Calculated properties

Compound & Symmetry & Case & lab value & Theory & Remark & Result \\
\hline
GeC₅ & P3m1, no. 156 & (112̄0) surface plane, 6.9 Å thick film & - & LDA & doubtful: it includes the strain energy of another functional's geometry & γ_surf 1.78 J/m2 \\
CoNaCs₂F₆ & R3̄m, no. 166 & - & - & r²SCAN & - & formation energy -2.77 eV atom⁻¹ \\
Ga2Al2As3Sb & R3m & (11-20) surface, 10.4 Å film & - & LDA & - & IP 5.04 eV \\
TaV4Cr & F-43m & Zr substituting for Ta, 1 in 4 & - & PBE & - & electronic density of states near the Fermi level (within about 0.4 eV) 0.843 states/eV per atom \\
Al2Ga2AsPSb2 & Pm & neutral Sb vacancy (site 2 of 2), 32-atom cell & - & rSCAN & doubtful: the moment doesn't fit the electron count, so bands are partly filled on this k-mesh & total magnetic moment per cell 0.667 μB; maximum site-projected spin moment 0.044 μB \\
Al₃NiRu & I4mm, no. 107 & (110) surface plane, 4.4 Å thick film & - & PBE & - & γ_surf 1.60 J/m2 \\
Pd₃Ca₂Ge & R3̄m, no. 166 & Zr incorporated on the Ca sublattice, 25% Zr-doped & - & LAK & - & electronic density of states near the Fermi level (within about 0.4 eV) 0.485 states/eV per atom \\
Ti2Ge2SeS & P4mm & neutral H interstitial, 24-atom cell & - & LDA & - & displacement d_max of the most displaced host atom 0.276 Å \\
SnKCsCl₆ & F4̄3m, no. 216 & - & - & PBEsol & - & θD^el 154.3 K \\
NiRuGe₂ & P4/mmm, no. 123 & - & - & PBE & - & formation energy -0.11 eV atom⁻¹ \\
cubic ScN & - & - & Debye temperature 721 K & PBE & doubtful & polycrystalline longitudinal elastic wave velocity vl 9.719 km s⁻¹; vt (polycrystal) 5.987 km s⁻¹; θD^el 872.0 K \\
zinc-blende SiGe & F-43m & - & Si0.5Ge0.5 (alloy, amorphous): optical gap 1.45 eV (film, hydrogenated a-Si,Ge:H, about 50 at.% Ge, glow discharge, Tauc plot) & LDA & - & theoretical E_gap 0.57 eV \\
GeSiCSn & P3m1, no. 156 & Sb incorporated on the Sn sublattice, 1/9 substitution & - & PBEsol & - & electronic density of states near the Fermi level (within about 0.4 eV) 0.145 states/eV per atom \\
Pt₃Ti₃Ge₂Si & P3m1, no. 156 & (112̄0) surface plane, 4.2 Å thick film & - & PBE & - & vacuum work function 4.05 eV \\
CoNi3 & I4/mmm & - & - & MEAM (force field) & - & elastic stiffness coefficient c44 126.1 GPa; Poisson's ratio (Voigt–Reuss–Hill average) 0.294; polycrystalline longitudinal elastic wave velocity vl 5.997 km s⁻¹; vt (polycrystal) 3.240 km s⁻¹; θD^el 484.3 K \\
W₂TaN₃ & P6̄2c, no. 190 & - & - & PBE & - & V/N 10.5 Å^3/atom \\